Simulation summary

Cu2ScInS4 (P2221, No. 17); DFT-HSE06; E_form -0.98 eV per atom
SrGa2As2 (R-3m); DFT-r2SCAN; E_form -0.78 eV per atom